crystal & space group & system & functional & ionization energy [eV] \\
\hline
MgSbSe3 & R-3 & freestanding sheet, 2 layers & PBE+D3 & 6.0 \\